With r²SCAN+rVV10, we obtain for a surface Mo atom (bonded to 10 Mo, and to O and C of the adsorbate; level with the adsorbate-free surface's top heavy atom; one of 3 alike) beside intact adsorbed tricarbonyl(1,3-cyclohexadiene)ruthenium on bare Mo(110) surface (coverage = 0.89/nm2) a shortest Mo–Mo bond length of 2.65 Å, a longest Mo–Mo bond of 3.21 Å, a d(Mo–O_ads) of 2.16 Å and a d(Mo–C_ads) of 2.21 Å. Calculations on F atom transfer from adsorbed CH$_{3}$F to the Si-terminated NbSi$_{2}$(10$\bar{1}$2) surface, leaving CH$_{3}$* with rev-vdW-DF2 (remark: a structure isn't fully relaxed) yield a breaking C-F bond distance at the TS of 1.92 Å, a ν‡ (magnitude of the imaginary frequency, fixed slab) of 306 cm^-1, a Bader charge on the adsorbate in the transition state (net) of -0.48 e and a ΔZPE‡ (forward) of -0.11 eV.